Calculated properties

When a Si vacancy near the SiO2-covered polar faces of 4H-SiC (6.4 Å into the 4H-SiC from interface 2, the C face, (000-1), of 4H-SiC against SiO2, at a site bonded to 4 C) is calculated with hybrid DFT (HSE06) (remark: one site in one model), the total spin magnetisation in charge state -2 is 2 μ_B, the closest C–C distance across the vacancy at charge -2 is 3.32 Å and the largest Hirshfeld-projected spin on any one atom, an C atom, charge state -2 is 0.54 μ_B. We ran hybrid DFT (HSE06) on a Si dangling bond (backed by three Si, a model of the Pb1 centre) near the interface of SiO2 on Si(001) under 1.5% biaxial compression (1.0 Å into the Si from interface 1) (remark: one site in one model) and found that its total spin magnetisation in charge state +1 is 0.00 μ_B, its minimum bond length at the Si atom (Si–Si bond), charge state +1 is 2.254 Å and its q_IAO(Si), charge state +1 is 0.14 e. When N-for-O substitution with extra F near the interface of a-SiO2 capping a-InGaZnO4 (model 2) (1.5 Å into the amorphous InGaZnO4 from interface 1) is calculated with hybrid DFT (HSE06) (remark: one site in one model), the total spin magnetisation in charge state +1 is 1 μ_B and the largest Hirshfeld-projected spin on any one atom, an N atom, charge state +1 is 0.45 μ_B.